| crystal | space group | case | theory | remark | result |
|---|---|---|---|---|---|
| Cu(111)/w-Al0.86Sc0.14N(0001)/Cu(111) capacitor in short circuit | - | t_FE = 8 cation layers, ordered alloy (minority-cation zigzag chains), Cu (fcc) strained to the FE, abrupt interfaces, single domain | r²SCAN+rVV10 | not checked against measurements | minor principal strain imposed on the electrode to fit the film (positive in tension) -4.2 %; higher principal misfit strain in the electrode fitted to the film (+ tensile, − compressive) -4.0 % |
| lone Ta adatom at a square-microfaceted A step on Co(0001) | - | - | transition-state theory on RPBE | the same calculation in r2SCAN+rVV10 missed its lab check on barriers | periphery-diffusion hopping rate per path along the foot of the step at 25 °C 140000 s⁻¹; periphery-diffusion hopping rate per path along the foot of the step at 100 °C 4e+06 s⁻¹; periphery-diffusion hopping rate per path along the foot of the step at 250 °C 1.8e+08 s⁻¹; periphery-diffusion hopping rate per path along the foot of the step at 400 °C 1.4e+09 s⁻¹ |
| cobalt monosilicide | P213, no. 198 | freestanding 0.51-nm-thick (111)-oriented thin film, 8-atomic-layer slab, asymmetrically terminated, top ending in Co and truncated 0.71 Å above the next Si layer | r2SCAN | magnetic here, unlike the bulk, perhaps spuriously | geometry-optimised interlayer separation (layers 1 and 2 from the top) 0.551 Å; geometry-optimised interlayer separation (layers 2 and 3 from the top) 0.727 Å; geometry-optimised interlayer separation (layers 3 and 4 from the top) 0.839 Å |
| C14 Laves phase Ag2K | - | crystal structure from r2SCAN | LAK | - | resistivity–mean free path product for transport along a, constant-λ approximation 19.5 ×10⁻¹⁶ Ω m²; ρλ along the c axis at constant λ 22.3 ×10⁻¹⁶ Ω m²; resistivity-mean free path product ρλ in the constant-λ approximation (from the orientationally averaged conductivity) 20.3 ×10⁻¹⁶ Ω m² |
| polar dissociation of an isolated C2H3 molecule to C2H2⁺ and H⁻ by electron impact | - | parent molecule: vinyl radical | r²SCAN-D4//ωB97X-D3(BJ) | not checked against measurements | 0 K thermochemical threshold energy 12.24 eV |
| a-Al2O3 with an OH site density of 7.2 sites/nm² | - | reaction O-H* + MoO2Cl2 → O-MoO2Cl* + HCl at a full inhibitor layer of hexafluoroacetylacetone (enol) (bound by Hhfac + OH* → C5HO2F6* + H2O; 2.7 per nm²), 1.11 nm² surface unit cell, gas-phase pressure of 10 Pa | transition-state theory on r²SCAN+rVV10 | not checked against measurements; one patch of a glass that a learned potential made; the slab has a lower form; with estimated vibrations | log10(net TOF / s⁻¹) at 250 °C, without competing reactions -7.5; log10(net TOF / s⁻¹) at 400 °C, without competing reactions -6.1; log10(net TOF / s⁻¹) at 550 °C, without competing reactions -5.1 |
| SiO2-capped Si0.75Ge0.25(110) pseudomorphically strained to silicon | - | O atom (bonded to 2 Si at 1.61 Å with an angle of 142°; 4.1 Å from the defect's centre; 3.6 Å into the amorphous SiO2 from the interface) at a Si dangling bond (backed by three O) (charge 0; spin moment 1 μB; 4.3 Å into the amorphous SiO2 from the interface) in a stack | PBEsol ΔSCF on HSE06 geometries | atoms' shifts narrowly missed their lab check; one small model of the interface; the mean of any spin-split line | O 1s core-level shift relative to the same atom in the defect-free structure 0.00 eV |
| loss of one Cl atom from adsorbed AlClF2 to the Al/Co-terminated CoAl(110) surface, leaving AlF2* and Cl* | - | - | optB88-vdW//rev-vdW-DF2 | this method puts whole depositions too far uphill | energy change of the surface reaction, each species adsorbed on its own -0.16 eV |
| clean W(110) | - | reaction [C2H3O2]* + Mo(NMe2)4 → NMe2* + [C2H3O2]Mo(NMe2)3* (Mo(NMe2)4 = tetrakis(dimethylamido)molybdenum) at a full inhibitor layer of acetic acid (bound by AcOH → C2H3O2* + ½ H2; 7.4 per nm²), less one molecule per cell,, 1.48 nm² surface unit cell, gas-phase pressure of 10 Pa | transition-state theory on rev-vdW-DF2//r²SCAN+rVV10 | not checked against measurements; a structure isn't fully relaxed; from a constrained structure, not a true saddle; the final products' energy is unknown; with estimated vibrations | log10(net TOF / s⁻¹) at 150 °C, without competing reactions -80.9; log10(net TOF / s⁻¹) at 250 °C, without competing reactions -66.6; log10(net TOF / s⁻¹) at 350 °C, without competing reactions -56.9 |
| non-crystalline In–Ga–Zn oxide with [In]:[Ga]:[Zn] = 3:2:1 | - | 14 O atoms (those within 4 Å of the defect) at an O vacancy holding one H (charge -1; as H on metal; the missing O was bonded to 2 In, 1 Ga and 1 Zn; nearest metals Ga at 2.1 Å, In at 2.1 Å, Zn at 2.4 Å, In at 2.5 Å and In at 3.6 Å) | r2SCAN | not checked against measurements; a learned potential made the glass; metals trap two of the electrons, and in HSE06 such forms are almost never as stable as charge +1; includes a lasting rearrangement of the glass; without the cell's charged background, about 0.2 eV higher per unit of positive charge | average initial-state O 1s BE shift vs. the same atoms in the defect-free cell -0.18 eV |
| a-InGaZnO4 (low density, 5.24 g/cc) | - | H atom (neighbours Ga at 1.62 Å (which has 3 O), Zn at 1.73 Å (3 O); nearest O at 2.69 and 2.69 Å) at an O vacancy holding one H (charge +1; as H on metal; the missing O was bonded to 1 In, 1 Ga and 1 Zn; nearest metals Ga at 1.6 Å, Zn at 2.1 Å, In at 2.5 Å, Zn at 3.0 Å and In at 3.6 Å) | r2SCAN | such values missed their lab check, which had only other elements; a learned potential made the glass | quadrupolar coupling C_Q(²H) 0.083 MHz; EFG asymmetry parameter η 0.22 |
| non-crystalline Ga-Zn oxide of metal composition Ga:Zn = 2:1 | - | Ga atom (bonded to 4 O at 1.82 to 1.90 Å), pristine structure from quench run 2 | r²SCAN with semicore states | such values missed their lab check; a learned potential made the glass | C_Q(⁷¹Ga) -13.8 MHz |
| MoPt | Pmma, no. 51 | - | TASK | not checked against measurements | G/A (ballistic) across (001) 0.460 ×10¹⁵ S/m²; G/A (ballistic) across (100) 0.755 ×10¹⁵ S/m²; G/A (ballistic) across (010) 0.852 ×10¹⁵ S/m²; G/A (ballistic) across (110) 0.906 ×10¹⁵ S/m²; G/A (ballistic) across (101) 0.674 ×10¹⁵ S/m²; G/A (ballistic) across (011) 0.814 ×10¹⁵ S/m² |
| a free-standing (111) film of 5 cation layers cut from monoclinic (P21/c) HfO2 | - | at +3% biaxial strain, bare | one-shot HSE06 on r²SCAN+rVV10 orbitals and geometries | not checked against measurements | γ_surf (mean of both faces, relative to the equally strained crystal) 1.46 J m-2; total energy minus that of the strain-free bulk P21/c structure 521.9 meV per cation; relative energy of the identically strained bulk counterpart (unstrained monoclinic P21/c bulk taken as zero) 53.1 meV per cation |
| SiHI2(ads) → SiI2(ads) + H(ads) on the Mo(111) surface | - | - | r²SCAN+rVV10//rev-vdW-DF2 | the same calculation in rev-vdW-DF2 missed its lab check; the path may rise further; only an estimate, as no saddle converged; further bonds break past the saddle | activation barrier relative to the adsorbed reactant 0.00 eV |
| diamond cubic Si | Fd-3m | Ga on Si's site next to interstitial C, charge 0, C2v symmetry | RPBE at r²SCAN's lattice | - | mean C–Si distance over 2 neighbors of the defect C atom in a 64-site cell with one k-point 1.818 Å |
| the reaction Ta(CH3)(NH)Cl2* → Ta(CH3)NCl2* + H* on N-terminated ε-TaN(10-11) | - | - | harmonic transition-state theory on optB88-vdW//rev-vdW-DF2 | the same calculation in rev-vdW-DF2 missed its lab check on barriers; the barrier may be far too high, as the path may not begin at the reactant's lowest pose | lg(k_fwd/s⁻¹) at 200 °C 4.5; lg(k_fwd/s⁻¹) at 300 °C 6.2; lg(k_fwd/s⁻¹) at 400 °C 7.5; log10 of the backward rate constant in site⁻¹ s⁻¹ at 300 °C and unit coverages -2.0 |
| F on O's site in amorphous Ga-Zn oxide (Ga:Zn = 1:1) | - | at an O site originally bonded to Ga at 1.89 Å, Zn at 1.94 Å, Zn at 1.97 Å, Zn at 2.05 Å, Fermi level at the conduction band minimum, against ½F2 and ½O2 | HSE06 | a learned potential made the glass; not checked against measurements; one site in one model; includes a lasting rearrangement of the glass | E_f (q = +1) 0.15 eV; E_f (q = -1) -0.08 eV |
| β-ZrF4(100) surface | - | reaction Zr* + 4 F* + 2 HNMe2(g) → Zr vacancy + ZrF2(NMe2)2(g) + 2 HF(g) at a top Zr atom (originally bonded to 6 F), 1.54 nm² surface cell | RPBE//r²SCAN+rVV10 | r2SCAN+rVV10 missed its lab check on which materials etch | overall energy of reaction per atom etched 3.13 eV |
| SiO2/GaN (polar faces) | - | interstitial H (charge -1; 4.0 Å into the amorphous SiO2 from the interface at the N face (000-1) of GaN; nearest its centre are H at 0.0 Å, Ga at 1.5 Å and O at 2.6 Å) in a stack | PBEsol on HSE06 geometries | atoms' shifts narrowly missed their lab check; one small model of the interface; atoms move off their sites | initial-state Si 2p core-level shift (CLS) in binding energy due to the defect for a single atom at 3.5 Å from its centre (higher in value of 2 inequivalent sites there) -0.17 eV; defect-induced O 1s XPS binding energy shift in the initial-state approximation for the one atom of the lower-valued of 2 types located 3.6 Å from the center of the defect -0.28 eV; initial-state O 1s core-level shift (CLS) in binding energy due to the defect for a single atom at 3.6 Å from its centre (higher in value of 2 inequivalent sites there) -0.13 eV; defect-induced Si 2p BE shift in the initial-state approximation (one atom, 3.6 Å from the defect center) -0.19 eV |
| NiSi | Pnma | Mo on Ni's site | RPBE + defect scattering theory | not checked against measurements | Δρ_0,avg/c in the dilute limit 24.7 μΩ cm per at.% |
| clean AlN(10-10) | - | band of the Al-N stretch of NH bonded to Al and N (mixed with the skeletal bend at NH2 bonded to Al and N; one mode per cell) at the reacting site after the step N2H4(g) → N2H3* + H* (at two bonded surface atoms (bare Al and bare N)), 1.2 nm² cell | r²SCAN+rVV10 | the product may have lower forms | mean bond distance of the stretching bonds 1.884 Å; Cartesian IFC between the bonded atoms in the bond direction 12.2 eV/Å²; fraction of the band's vibrational character from the assigned motion 46 % |
| single Re atom on freestanding monolayer h-BN with a tetravacancy (one B and its three nearest neighbours missing) | - | - | rev-vdW-DF2 on r²SCAN+rVV10 geometries | not checked against measurements; the path didn't fully converge; leaving the opening costs more | E_b for penetration through the sheet, from the landing site 0.22 eV |
| non-crystalline Si3N4 with 4.3 surface NH2 and 4.3 surface NH per square nanometer | - | reaction [C3H6Cl2Si]H* + RuO4 → [C3H6Cl2Si]ORuO2(OH)* at a full inhibitor layer of trichloro(propyl)silane (bound by Si(nPr)Cl3 + H* → SiC3H7Cl2* + HCl; 2.6 per nm²), less one molecule per cell,, 1.16 nm² surface unit cell, gas-phase pressure of 10 Pa | transition-state theory on r²SCAN+rVV10 | not checked against measurements; from a constrained structure, not a true saddle; its edge-sharing tetrahedra may be unusually reactive; one patch of a glass that a learned potential made; the product can fall back, so it assumes a further step that takes 1 s; the slab has a lower form; with estimated vibrations | log10(net TOF / s⁻¹) at 150 °C, without competing reactions -2.4; log10(net TOF / s⁻¹) at 250 °C, without competing reactions -3.1; log10(net TOF / s⁻¹) at 350 °C, without competing reactions -4.7 |
| 180° domain wall on the (21-30) plane in wurtzite LiI | - | IDB* structure, kink-kink separation 2.5 cells, kink-mediated wall motion using the existing kinks | r²SCAN+rVV10 | - | Li mean bond length (domain interior) 2.752 Å; mean Li bond length at the domain wall 2.753 Å; mean lithium bond length at the transition state of the moving domain wall 2.747 Å |
| isolated neutral Ca–Ir atom pair | - | lowest-energy state found, zero impact parameter, as a function of c.m. collision energy | scalar-relativistic LDA | not checked against measurements | apsis of the collision at 300 eV 0.843 Å; apsis of the collision at 1000 eV 0.621 Å; apsis of the collision at 3000 eV 0.4415 Å |
| BPSG with an atomic ratio B:P:Si = 3:2:14 (modeled as Si28B6P4O75) | - | one Cl2 molecule, at one cell's bottleneck, in a ring of 5 Si, 1 B, 1 P and 7 O atoms, centred 2.19 Å from the nearest atom of the undisturbed glass, closest contact Cl to B 2.56 Å | r²SCAN+rVV10 | not checked against measurements; the glass is a bond-switching model | energy barrier for permeation from the gas phase to the highest saddle point on the most favourable path through the glass 1.17 eV; diffusion activation energy E_D (maximum along the most favourable pathway through the glass, measured from the most stable site) 1.61 eV; zero-point vibrational energy correction to the permeation barrier height 0.05 eV |
| osmium | P63/mmc, no. 194 | freestanding 1.1-nm-thick (11-20)-oriented thin film, [1-100] transport, 8 ML slab, 300 K | PBEsol on rescaled r²SCAN geometries | not checked against measurements; the relaxation wasn't fully converged; functionals differ widely on its moments | width-normalised Sharvin conductance G_Sh/W 10.4 G₀/nm; ballistic conductance per unit cross-sectional area 0.736 ×10¹⁵ S/m²; ballistic conductance per unit area relative to bulk 0.648; relative conductivity σ/σ_bulk (constant-τ approximation, same τ for both) 0.213 |
| hydroxylated m-ZrO2(-111) with 4.5 bridging OH/nm² | - | reaction [C2H3O2]* + Hf(NMe2)4 → NMe2* + [C2H3O2]Hf(NMe2)3* (Hf(NMe2)4 = tetrakis(dimethylamido)hafnium) at a full inhibitor layer of acetic acid (bound by AcOH + OH* → C2H3O2* + H2O; 4.5 per nm²), less one molecule per cell,, 1.33 nm² supercell | rev-vdW-DF2//r²SCAN+rVV10 | not checked against measurements; an unconfirmed saddle | saddle-point energy relative to the isolated reactants 0.47 eV; activation barrier relative to the adsorbed state 1.25 eV |
| perovskite-type SrHfO3 co-doped on the Hf sublattice with 1 Al and 1 Ta per 8 formula units | - | most stable configuration found, fully relaxed, P-1 symmetry, pseudocubic a ≤ b ≤ c | LDA | not checked against measurements | a-axis lattice constant 3.990 Å; b-axis length 3.991 Å; c lattice parameter 3.999 Å; unit-cell volume per formula unit (V/Z) 63.69 Å^3; average cation–anion–cation bond angle between linked octahedra 160.5 deg; max(abs(α − 90°), abs(β − 90°), abs(γ − 90°)) 0.1 deg |
| an isolated pair of neutral S and W atoms | - | lowest electronic state found, classical scattering by the repulsive part of the potential, by centre-of-mass energy | scalar-relativistic r²SCAN | not checked against measurements | σ_m at 100 eV 4.03 Å²; σ_m at 300 eV 2.51 Å²; σ_m at 1000 eV 1.33 Å²; σ_m at 3000 eV 0.683 Å² |
| titanium | P63/mmc, no. 194 | Pt solute atom at an Ti lattice site near the I2 SF on (0001) | r2SCAN | this method probably overstates the magnetism | shortest interatomic distance from Pt at the site adjacent to the fault plane (closest site) 2.858 Å; distance between Pt and its closest neighboring atom, far from the fault 2.83 Å; V_rel (far from the fault) -4.8 Å^3 |